Calculated properties

With hybrid DFT (HSE06), we obtain for W4Ni9 (R-3m) a N(E) within ~0.4 eV of EF of 0.711 states/eV per atom.
Calculations on cubic MgTi2O4 (Fd-3m, cubic) with DFT (r2SCAN) yield a lattice parameter along the a axis of 8.454 Å. Experiment gives it a = 8.474 Å (spinel, normal spinel).
With hybrid DFT (HSE06), we obtain for orthorhombic Li5Y3 (Amm2, orthorhombic) (remark: doubtful: the cell and its end members may not have kept one structure) an enthalpy of mixing ΔH_mix with respect to pure P63/mmc lithium and P63/mmc yttrium of 170.7 meV/atom.
With r²SCAN+SOC, we obtain for substitutional Pd on the Mo site in gamma-MoC (1 of 18 replaced) a ΔE_sub of 3.46 eV.
With MACE-MPA-0 (machine-learned potential), we obtain for monoclinic MgHf3ZrN5 (Cm, monoclinic) a formation energy from the elements of -1.69 eV per atom.
With optPBE-vdW, we obtain for the (10-11) surface of U2PN2 (P-3m1) (11.6 Å film) a net magnetization of 0.46 Bohr magnetons per atom.
With PET-OMat-S (machine-learned potential), we obtain for neutral Ge on the Ta site in cubic Ta6AlGe (Pm-3, cubic) (32-atom supercell, elemental reference states) a ΔEf of 0.12 eV.
With hybrid DFT (HSE06), we obtain for the (11-20) surface of RbSbTe2 (R3m) (8.9 Å film) (remark: doubtful: it includes the strain energy of another functional's geometry) an E_surf of 0.15 J m-2.